First-principles data

CdTe grown at 800 °C (anion share 0.2) with Na at a doping level of 10^16.65 cm⁻³
functional: VASP (PBEsol)
log10 p (cm^-3): 15.06
acceptor level measured from the valence-band edge: 0.0498 eV
compensating charge density (log10 of the value in cm⁻³): 16.66
dopant supersaturation: -0.767 eV